First-principles data

Task: estimate the PBE result for Zn2SnGeN4 [Pc].
Answer: shortest bond length from Ge to its first coordination sphere 1.884 Å and distance from Ge to its farthest first-shell neighbor 1.896 Å

Task: estimate the r2SCAN result for orthorhombic Ba2OCl2 [Ibam].
Answer: volume per atom 29 A^3/atom